DFT results

DFT-HSE06 gives the (11-20) surface of SrNiTeO6 (space group P312) (10.0 Å film) (remark: doubtful: the cells may be in different spin or electronic states, so their differences needn't come from the stated change) a computed bandgap of 2.1 eV.